First-principles data

* Sr2LaFe3O9 in P-3m1, +1% biaxial (0001) strain at constant perpendicular cell length: DFT (PBEsol) net magnetic moment μ 0.7 μ_B/atom
* SiO2 in Ama2, at a pressure of 12 GPa: r2SCAN meta-GGA hole eff. mass (directional harmonic avg.) 3.317 m0
* Ag2MoBr6 in R-3: HSEsol maximum local spin moment 1.841 Bohr magnetons
* Li2CrBr4 in C2/m, (010)-plane biaxial strain: -0.8%: DFT (PBEsol) volume per atom 22 Å3/atom
* Ca2BO3F in R-3c: PET-OMat-S (machine-learned potential) single-crystal elastic constant C44 2.65 GPa, isotropic Poisson ratio (VRH) 0.423
* PbIn2SnO6 in R-3: r2SCAN meta-GGA shear modulus (VRH average) 47.13 GPa, modulus of elasticity (Hill average) 122.1 GPa, single-crystal elastic constant C11 231.4 GPa, single-crystal elastic constant C12 88.47 GPa, single-crystal elastic constant C13 47.61 GPa
* Sr2AlNbO6 in Fm-3m: GLLB-SC (remark: doubtful) hole eff. mass (directional harmonic avg.) 1.430 m0
* Ta2MoCo8Ni in P3m1: PET-OMat-S (machine-learned potential) formation energy from the elements -0.1 eV atom⁻¹